compound & symmetry & method & result \\
\hline
ScInCO & R-3m & SevenNet-0 (machine-learned potential) & C44 21.86 GPa; Poisson's ratio (Voigt–Reuss–Hill average) 0.332; longitudinal acoustic velocity (polycrystalline average) 5.478 km/s; transverse sound velocity v$_{t}$ of the polycrystalline aggregate 2.745 km/s; Debye temperature from elastic constants 378.2 K \\
Ag2HgSiTe4 & I-42m & PET-OMAD-S (machine-learned potential) & C44 18.52 GPa; highest phonon frequency at q = 0 for the cell used in the calculation 337.4 1/cm; Poisson's ratio (Voigt–Reuss–Hill average) 0.358; longitudinal acoustic velocity (polycrystalline average) 3.143 km/s; transverse sound velocity v$_{t}$ of the polycrystalline aggregate 1.477 km/s; Debye temperature from elastic constants 157.9 K \\